compound  space group  system  functional  lattice constant a [Å]  lattice constant c [Å]  mean distance from the doped site to its 20 nearest neighbours [Å]  change in volume per atom [%]
Sc2BiO2  I4/mmm  P-on-Bi substitution (P_{Bi}), sublattice concentration 1/5  r2SCAN  3.669  12.64  3.683  -0.599